First-principles data

DFT (r2SCAN) predicts that PrCrB$_{4}$ (#55) has a thermal-conductivity-weighted median phonon mean free path at 300 K from r2SCAN BTE calculations of 220.7 nm, a 4-phonon to total scattering rate ratio for heat-carrying modes (phonon BTE, r2SCAN, 300 K) of 1.5 % and a r2SCAN isotope effect P = (κ$_{pure}$ − κ$_{nat}$)/κ$_{nat}$ on the lattice thermal conductivity at 300 K of 2.6 %.

DFT (r2SCAN) predicts that Sc$_{2}$SiS (#63) has a thermal-conductivity-weighted median phonon mean free path at 300 K from r2SCAN BTE calculations of 32.5 nm and a 4-phonon to total scattering rate ratio for heat-carrying modes (phonon BTE, r2SCAN, 300 K) of 10.7 %.

DFT (r2SCAN) gives FeSb$_{4}$ (#12) a thermal-conductivity-weighted median phonon mean free path at 300 K from r2SCAN BTE calculations of 68.9 nm and a 4-phonon to total scattering rate ratio for heat-carrying modes (phonon BTE, r2SCAN, 300 K) of 6.8 %.

DFT (r2SCAN) predicts that In$_{2}$Ti$_{6}$Si$_{2}$O(PO$_{4}$)$_{12}$ (#148) has a thermal-conductivity-weighted median phonon mean free path at 300 K from r2SCAN BTE calculations of 8.8 nm and a 4-phonon to total scattering rate ratio for heat-carrying modes (phonon BTE, r2SCAN, 300 K) of 29.6 %.

r2SCAN+rVV10 predicts that NdScTe$_{3}$ (#62) has a thermal-conductivity-weighted median phonon mean free path at 300 K from r2SCAN BTE calculations of 10.3 nm and a 4-phonon to total scattering rate ratio for heat-carrying modes (phonon BTE, r2SCAN, 300 K) of 8.2 %.

DFT (r2SCAN) predicts that La2InTe (Cmcm) has a thermal-conductivity-weighted median phonon mean free path at 300 K from r2SCAN BTE calculations of 29.5 nm and a 4-phonon to total scattering rate ratio for heat-carrying modes (phonon BTE, r2SCAN, 300 K) of 14.6 %.

DFT (r2SCAN) gives Cu$_{3}$SbTe$_{4}$ (#121) a thermal-conductivity-weighted median phonon mean free path at 300 K from r2SCAN BTE calculations of 73.4 nm and a 4-phonon to total scattering rate ratio for heat-carrying modes (phonon BTE, r2SCAN, 300 K) of 15.6 %.

DFT (r2SCAN) gives Cu$_{2}$AlSe$_{3}$ (#9) a thermal-conductivity-weighted median phonon mean free path at 300 K from r2SCAN BTE calculations of 150.7 nm and a 4-phonon to total scattering rate ratio for heat-carrying modes (phonon BTE, r2SCAN, 300 K) of 14.0 %.

DFT (r2SCAN) gives Ca$_{3}$Zn$_{2}$P$_{4}$ (#12) a thermal-conductivity-weighted median phonon mean free path at 300 K from r2SCAN BTE calculations of 25.1 nm and a 4-phonon to total scattering rate ratio for heat-carrying modes (phonon BTE, r2SCAN, 300 K) of 6.0 %.

r2SCAN+rVV10 predicts that CrSbS$_{3}$ (#62) has a thermal-conductivity-weighted median phonon mean free path at 300 K from r2SCAN BTE calculations of 15.3 nm and a 4-phonon to total scattering rate ratio for heat-carrying modes (phonon BTE, r2SCAN, 300 K) of 12.6 %.

DFT (r2SCAN) predicts that La$_{2}$W$_{3}$O$_{12}$ (#15) has a thermal-conductivity-weighted median phonon mean free path at 300 K from r2SCAN BTE calculations of 18.6 nm and a 4-phonon to total scattering rate ratio for heat-carrying modes (phonon BTE, r2SCAN, 300 K) of 10.6 %.

DFT (r2SCAN) predicts that PdSnF$_{6}$ (#148) has a thermal-conductivity-weighted median phonon mean free path at 300 K from r2SCAN BTE calculations of 21.9 nm and a 4-phonon to total scattering rate ratio for heat-carrying modes (phonon BTE, r2SCAN, 300 K) of 18.9 %.

DFT (r2SCAN) gives double perovskite Sr$_{2}$EuSbO$_{6}$ a thermal-conductivity-weighted median phonon mean free path at 300 K from r2SCAN BTE calculations of 30.9 nm and a 4-phonon to total scattering rate ratio for heat-carrying modes (phonon BTE, r2SCAN, 300 K) of 9.1 %.

DFT (r2SCAN) predicts that Ca$_{2}$ZnTe$_{2}$S (#36) has a thermal-conductivity-weighted median phonon mean free path at 300 K from r2SCAN BTE calculations of 36.6 nm, a lattice contribution to the thermal conductivity at 300 K (directional average, single isotope per element, r2SCAN + BTE) of 2.84 W/(m·K) and a 4-phonon to total scattering rate ratio for heat-carrying modes (phonon BTE, r2SCAN, 300 K) of 8.8 %.

DFT (r2SCAN) predicts that BaGe2O5 (Cmce) has a thermal-conductivity-weighted median phonon mean free path at 300 K from r2SCAN BTE calculations of 35.7 nm and a 4-phonon to total scattering rate ratio for heat-carrying modes (phonon BTE, r2SCAN, 300 K) of 5.0 %.

r2SCAN+rVV10 predicts that Si$_{2}$Se (#63) has a thermal-conductivity-weighted median phonon mean free path at 300 K from r2SCAN BTE calculations of 52.3 nm and a 4-phonon to total scattering rate ratio for heat-carrying modes (phonon BTE, r2SCAN, 300 K) of 12.6 %.

DFT (r2SCAN) gives Y3RuO6 (R-3) a thermal-conductivity-weighted median phonon mean free path at 300 K from r2SCAN BTE calculations of 71.1 nm and a 4-phonon to total scattering rate ratio for heat-carrying modes (phonon BTE, r2SCAN, 300 K) of 3.7 %.

DFT (r2SCAN) predicts that beta-Al2TiO5 (Cmcm) has a thermal-conductivity-weighted median phonon mean free path at 300 K from r2SCAN BTE calculations of 88.9 nm and a 4-phonon to total scattering rate ratio for heat-carrying modes (phonon BTE, r2SCAN, 300 K) of 8.0 %.

r2SCAN+rVV10 gives HgGaSbTe (#160) a thermal-conductivity-weighted median phonon mean free path at 300 K from r2SCAN BTE calculations of 14.1 nm and a 4-phonon to total scattering rate ratio for heat-carrying modes (phonon BTE, r2SCAN, 300 K) of 30.4 %.

DFT (r2SCAN) predicts that barium tetragermanate-type BaSi$_{4}$O$_{9}$ (#150) has a thermal-conductivity-weighted median phonon mean free path at 300 K from r2SCAN BTE calculations of 20.2 nm and a 4-phonon to total scattering rate ratio for heat-carrying modes (phonon BTE, r2SCAN, 300 K) of 5.0 %.

DFT (r2SCAN) gives Gd2TiO5 (Pnma) a thermal-conductivity-weighted median phonon mean free path at 300 K from r2SCAN BTE calculations of 71.9 nm and a 4-phonon to total scattering rate ratio for heat-carrying modes (phonon BTE, r2SCAN, 300 K) of 3.4 %.

r2SCAN+rVV10 predicts that Zr$_{3}$RhO (#63) has a thermal-conductivity-weighted median phonon mean free path at 300 K from r2SCAN BTE calculations of 31.5 nm and a 4-phonon to total scattering rate ratio for heat-carrying modes (phonon BTE, r2SCAN, 300 K) of 5.2 %.

r2SCAN+rVV10 predicts that NaMnCl$_{4}$ (#15) has a thermal-conductivity-weighted median phonon mean free path at 300 K from r2SCAN BTE calculations of 7.6 nm and a 4-phonon to total scattering rate ratio for heat-carrying modes (phonon BTE, r2SCAN, 300 K) of 17.9 %.

r2SCAN+rVV10 gives Y$_{5}$AuSe$_{4}$ (#87) a thermal-conductivity-weighted median phonon mean free path at 300 K from r2SCAN BTE calculations of 37.1 nm and a Γ$_{4ph}$/Γ$_{total}$ of heat-carrying phonons (r2SCAN+vdW, 300 K) of 11.2 %.